First-principles data

| compound | symmetry | case | experiment | theory | remark | computed band gap Eg [eV] |
|---|---|---|---|---|---|---|
| carbon disulfide (CS2) | P42/mnm, #136 | - | - | TPSS | - | 3.0 |
| stannite copper cadmium germanium selenide | - | - | band gap = 1.29 eV (α, stannite type) | HSE06 | - | 0.9 |
| As4BrClLa2O8 | I4/mmm, #139 | - | - | HSE06 | - | 1.1 |
| AgCu2Ga5 | Cm | - | - | PBEsol | - | 0.0 |
| BiFPbSe2 | P4/nmm, #129 | - | - | AM05 | - | 0.8 |
| Pt2Ni3Pb4 | P3m1 | at 9 GPa | - | HSE06 | - | 0.0 |
| ZrPt2In | P42/mmc | - | - | r²SCAN+SOC | - | 0.0 |
| Zn2LaAuTe4 | P2/m | at 1 GPa | - | PBEsol | - | 0.0 |
| C20H28S4 | P-1, #2 | - | - | rVV10 | doubtful: the cell isn't fully relaxed | 1.2 |
| Co4Ge3Si3Ti6 | Amm2, #38 | - | - | PBEsol | - | 0.0 |
| AgCuHf2K2O6 | Amm2, #38 | - | - | SCAN | - | 1.7 |
| Zr3TiNb2Ge4 (zirconium titanium niobium germanide) | Amm2, #38 | - | - | LDA | - | 0.0 |
| BC3Co8 | C2/m, #12 | spins antiparallel between neighbouring (010) planes | - | HSE12 | - | 0.0 |
| 2H-LiS2Ta | - | - | - | HSE06@PBE | - | 1.1 |
| hexagonal rubidium hexafluoromanganate(IV) | - | spins antiparallel between neighbouring (0001) planes | - | GW (G0W0@HSE06) | - | 8.3 |
| BeHg3S4 (beryllium mercury sulfide) | P-43m, #215 | - | - | HSE06 | - | 1.4 |